First-principles data

We ran hybrid DFT (HSE06) on Ba2LuSbO6 [Fm-3m] and found that its calculated minimum direct band gap is 5.359 eV.

When Li5HF4 [R-3m] (+1% biaxial strain in the (0001) plane) is calculated with DFT (PBEsol), the calculated minimum direct band gap is 5.588 eV.